Formula & Symmetry & Case & Functional & Remark & Result \\
\hline
ordered Hf1.5Ti0.5Pd & P4mm & under biaxial strain of -0.8% in the (001) plane & DFT-r2SCAN & - & lattice constant a 3.197 Å; lattice constant c 10.80 Å; density 11.97 g/cm³; mean distance to the nearest neighbour 2.829 Å; shortest distance from Hf to its first shell of neighbours 2.860 Å; longest distance from Hf to its first shell of neighbours 3.547 Å \\
vanadium ditelluride & P-3m1 & - & r2SCAN+D3(BJ) & doubtful: the cells may be in different spin or electronic states, so their differences needn't come from the stated change & density of states within about 0.2 eV of the Fermi level 0.727 states/eV per atom; mean Fermi velocity 2.459 10⁵ m/s; spin polarisation near the Fermi level 73.56 %; largest spin moment on one atom 1.635 μB \\
PtPdSe4 & C2/m & -0.75% biaxial strain in the (100) plane & HISS & - & theoretical band gap 0.0 eV \\
cesium rubidium lutetium iodide (CsRb2LuI6) & R3 & - & SOGGA & - & volume 51 Å³ per atom \\
ZrSi & Cmcm & - & HSEsol & - & density of states within about 0.4 eV of the Fermi level 0.310 states/eV per atom \\
RuNiGaMg & Pmmm & - & DFT-PBEsol & without LO-TO splitting & top optical phonon 379 cm⁻¹ \\
hafnium tin antimonide (Hf2SnSb3) & P-4m2 & - & DFT-r2SCAN & - & lowest optical phonon at the zone centre (negative if imaginary) 60.02 cm⁻¹ \\
hafnium tin sulfide (HfSn2S6) & R-3 & - & vdW-DF3-opt2 & - & mean electron mass 0.48 electron masses \\
Rb2ZrCl2I4 & C2/m & under biaxial strain of +1% in the (001) plane & DFT-r2SCAN & - & volume 39 Å³ per atom \\
HfTiSe2Te2 & P3m1 & under biaxial strain of -1% in the (0001) plane & rVV10 & - & density of states within about 0.2 eV of the Fermi level 0.353 states/eV per atom; energy relative to the unstrained cell 1.505 meV/atom; mean in-plane stress, positive in tension -0.924 GPa \\
TiMo2Cu intermetallic & F-43m & - & MACE-MPA-0 (machine-learned potential) & - & longitudinal speed of sound in a polycrystal 5.314 km/s; transverse speed of sound in a polycrystal 2.205 km/s; elastic Debye temperature 301.4 K \\
ScAlN2 & P-4m2 & - & SCAN & - & volume 12 Å³ per atom \\
VMoIr6 intermetallic & Fm-3m & - & RPA@r2SCAN & - & energy of formation -0.4 eV per atom \\
strontium nickel copper antimonide (Sr2NiCuSb2) & P-6m2 & - & AM05 & - & volume 25 Å³ per atom \\
Ni2PdSn intermetallic & P63/mmc & - & HSEsol & - & volume 14 Å³ per atom \\
Fr5CuO2Te & P4/mmm & under biaxial strain of -1% in the (110) plane & DFT-r2SCAN & - & volume 40 Å³ per atom \\